Task: estimate the PBEsol result for a neutral Ga vacancy in GaAlBN3 (P21) (36-atom cell) (remark: doubtful: the cell isn't fully relaxed).
Answer: M_tot per cell 3 Bohr magnetons and maximum local spin moment 0.437 Bohr magnetons